Computed values

At the r2SCAN+rVV10 level, the band of the Si-O stretch of OH bonded to Hf and Si (one mode per cell) at the reacting site before the step O-HfCl3* + HCOOH → O-HfCl2(O2CH)* + HCl (earlier: HfCl4 binds at O-H and loses Cl as HCl) on hydroxylated α-cristobalite SiO2(101) (single silanols, 4.9 OH/nm²) (computational cell 1.6 nm² in area) (remark: such values missed their lab check in r2SCAN+rVV10; less sure, as it couples to atoms that were held) shows a ν̃_harm of 829 cm^-1 and a harmonic frequency of the deuterated isotopologue (D replacing H) of 809 cm^-1.